PbIn$_2$S$_4$ (space group Pnma) by r2SCAN+rVV10 => shear modulus 29 GPa, Young's modulus 77 GPa
Cu$_4$ZrS$_4$ (space group I-42m) by r2SCAN+rVV10 => shear modulus 36 GPa, Young's modulus 94 GPa
CdIn2SeS3 (space group Imm2) by r2SCAN meta-GGA => shear modulus 23 GPa, Young's modulus 62 GPa
BaNiAl$_4$ (space group Pmma) by r2SCAN meta-GGA => shear modulus 43 GPa, Young's modulus 104 GPa